## isolated slab of 12 cation layers cleaved from bulk α-Al₂O₃ (corundum, R3̄c) along the (101̄0) plane, Miller indices refer to a 4.8 × 4.8 × 13.0 Å cell, 2 O per 62 Å² cell on each surface replaced by 2 Cl each
r2SCAN+rVV10 results
remark: not checked against measurements
mean QTAIM charge of the cations in cation plane 1 from the surface (top and bottom averaged): 2.47 e
mean QTAIM charge of the cations in cation plane 2 from the surface (top and bottom averaged): 2.51 e
mean QTAIM charge of the cations in cation plane 3 from the surface (top and bottom averaged): 2.52 e
mean QTAIM charge of the cations in cation plane 4 from the surface (top and bottom averaged): 2.52 e
mean QTAIM charge of the cations in cation plane 5 from the surface (top and bottom averaged): 2.52 e
mean QTAIM charge of the cations in cation plane 6 from the surface (top and bottom averaged): 2.52 e

## amorphous In-Ga oxide (In:Ga = 2:1), Ga atom (bonded to 5 O; 3.91 Å from the defect) at an O vacancy (charge 0; the missing O was bonded to 2 In and 1 Ga; nearest metals Ga at 1.5 Å, In at 1.9 Å, In at 2.4 Å, In at 3.2 Å and Ga at 3.3 Å)
DFT-r2SCAN results
remark: not checked against measurements; a learned potential made the glass; with the core hole its sign may differ
Ga 1s XPS binding energy shift (initial-state approximation) referenced to the mean of all Ga sites in the defect-free film: -0.20 eV
defect-induced initial-state shift in the Ga 1s binding energy of the same atom: 0.14 eV

## monolayer of TaOI₂ isostructural with NbOI₂, optimized from a polar starting geometry
r2SCAN+rVV10 results
remark: this method missed its lab check; it has no polar well
δM along the M–O chain axis: 0.000 Å

## transition state of the gas-phase reaction Ru(C2H5)Cp(CO)2 + HOSiH2OSiH2OH → Ru(OSiH2OSiH2OH)Cp(CO)2 + C2H6, singlet path, step 1 of 2; path: proton relay through the neighboring OH; second reactant: a molecular model of a pair of neighbouring silanols; surface modeled: silica
ωB97X-D3(BJ) results
length of the Ru–C bond that is cleaved in the reaction: 2.36 Å
Mayer bond order for the ruthenium–carbon bond that undergoes cleavage in the reaction: 0.53
H-O distance (shorter bond that the reaction breaks): 1.00 Å
H-O Mayer bond order (shorter bond that the reaction breaks): 0.86
H-O distance (longer bond that the reaction breaks): 1.50 Å
H-O Mayer bond order (longer bond that the reaction breaks): 0.21

## 4H-SiC (space group P6₃mc, No. 186), substitutional vanadium on the Si site paired with a vacant Si site, one Si(h) and one Si(k) site, total magnetic moment 0 μB in charge state +1 and 1 μB in charge state 0, metastable configuration for charge +1
DD-r2SCAN results
remark: the same atoms are lower as another defect; the spin is unsure; may be a broken-symmetry spin state; such values missed their lab check
emission FWHM at 0 K for electron capture in charge state +1: 0.39 eV

## gas-phase ligand-exchange reaction InF₃ + SiH(CH₃)₃ → InHF₂ + SiF(CH₃)₃
r2SCAN-D4//ωB97X-D3(BJ) results
remark: not checked against measurements
H(products) − H(reactants) at 298 K: -139.6 kJ mol⁻¹

## amorphous In-Zn oxide (In:Zn = 1:1), O atom (bonded to 1 In and 2 Zn at 1.92 to 2.04 Å), defect-free, quenched sample 7
r2SCAN with semicore states results
remark: such values missed their lab check; a learned potential made the glass
¹⁷O quadrupole coupling C_Q (eQV_zz/h): 6.29 MHz

## wurtzite AlN, Be–Hf defect pair (Be_{Al}–Hf_{Al}), charge -1, spin 1/2, about C1 symmetry, nucleus: Al with 4 N at 1.87 to 1.90 Å, 5.41 Å from the atom with the most spin
r2SCAN on HSE06 geometries results
²⁷Al nuclear quadrupole coupling constant (NQCC): 2.09 MHz
local spin population from Voronoi analysis: 0.007 electrons

## amorphous In-Ga-Zn oxide (In:Ga:Zn = 5:1:6), O atom (bonded to 4 In; 3.99 Å from the defect) at interstitial H (charge +1; as a hydroxyl; nearest metals Zn at 2.4 Å, Ga at 2.5 Å, In at 2.7 Å, In at 2.7 Å and In at 3.0 Å)
DFT-r2SCAN results
remark: not checked against measurements; a learned potential made the glass; includes a lasting rearrangement of the glass; without the cell's charged background, about 0.2 eV higher per unit of positive charge; with the core hole its sign may differ
O 1s XPS binding energy shift (initial-state approximation) referenced to the mean of all O sites in the defect-free film: 0.48 eV
defect-induced initial-state shift in the O 1s binding energy of the same atom: 0.06 eV

## zircon-type HfSiO₄, substitutional Cu on the Hf site (Cu_{Hf}), charge -1, spin 1, about C2v symmetry, nucleus: Cu with 6 O at 1.99 to 2.18 Å, part of the defect and with the most spin
DFT-HSE06 results
remark: not checked against measurements
⁶³Cu NQCC (eQV_zz/h): -3.48 MHz
quadrupolar asymmetry parameter ηQ: 0.89

## Al₇BN₈ (space group Cm, No. 8), substitutional C on the Al site (C_{Al}), alloy with ordered site occupancy, 4b crystallographic site with 4 adjacent nitrogen atoms, 1.90 Å away on average
DFT-r2SCAN results
minimum C–N interatomic distance in charge state -3: 1.29 Å
displacement of C from the lattice site in charge state -3: 1.91 Å

## adsorbate-free Ru (0001) facet, surface Ru atom (bonded to H and 9 Ru, and to C and B of the adsorbate; 0.1 Å above the adsorbate-free surface's top heavy atom; one of 3 alike) beside intact adsorbed BMe3, at a coverage of 0.99/nm²
r2SCAN ΔSCF on r2SCAN+rVV10 geometries results
remark: its lab check passed, but had no case like this
binding energy of the Ru 3d5/2 photoemission line (zero at the Fermi level, calibrated using one measured line): 279.79 eV
ΔBE(Ru 3d5/2) vs. the substrate peak: -0.20 eV
initial-state Ru 3d5/2 chemical shift referenced to the substrate signal: -0.17 eV
final-state component of the Ru 3d5/2 CLS (referenced to the substrate line): -0.03 eV

## bare θ-TaN(0001), ending in Ta, surface Ta atom (bonded to H and 3 N, and to Si of the adsorbate; level with the adsorbate-free surface's top heavy atom) beside reacted SiMe3(NMe2) (split into C4H12NSi (on Ta), CH2 (on Ta) and H (on Ta)), at a coverage of 1.12/nm²
r2SCAN ΔSCF on r2SCAN+rVV10 geometries results
remark: its lab check passed, but had no case like this; the surface is metastable, as it has a lower form; other products may be lower
ΔBE(Ta 4f7/2) vs. the substrate peak: -0.91 eV
initial-state Ta 4f7/2 chemical shift referenced to the substrate signal: -0.49 eV
final-state component of the Ta 4f7/2 CLS (referenced to the substrate line): -0.42 eV

## gaseous Pt(CO)2(py)⁻, doublet, in loosely held pieces, anion of: dicarbonyl(pyridine)platinum
ωB97X-D3(BJ) results
Hirshfeld charge q(Pt): -0.20 e
unpaired spin population on platinum from Hirshfeld analysis: 0.12

## nitrogen substituting for oxygen in amorphous gallium zinc oxide with Ga:Zn = 1:2, EF at the CBM, chemical potentials referenced to ½N₂ and ½O₂
DFT-r2SCAN results
remark: a learned potential made the glass; not checked against measurements, and a related check on crystals missed; a single hole may be bound too weakly
SD of E_form over sites (charge state 0): 0.19 eV

## BSG oxide with a 4:15 B-to-Si atomic ratio (simulation cell Si₃₀B₈O₇₂), reaction Si-O + HCl → Si-Cl + H-O of one molecule with one Si-O bond, single 1.62 Å bond picked for low TS energy, attacked Si 4-fold coordinated by O, leaving O 2-fold coordinated by Si, bond angle at that O 127°
PBE0-D3(BJ) on r2SCAN+rVV10 geometries results
remark: the glass is a bond-switching model
computed zone-centre energy gap of the cell prior to the molecule's arrival: 8.28 eV
computed Γ-point band gap of the supercell in the pre-reaction complex: 8.13 eV
computed zone-centre energy gap of the cell at the reaction's saddle point: 7.02 eV
computed Γ-point band gap of the product supercell: 7.97 eV